Simulation summary

* Nd-doped anatase TiO₂ with 2 Nd substituting for Ti and 1 oxygen vacancy per 16 formula units, lowest arrangement found, stress-free, space group P1: r2SCAN+rVV10 (remark: not checked against measurements; the anatase cell is partly reconstructed) maximum displacement from an ideal lattice site 1.59 Å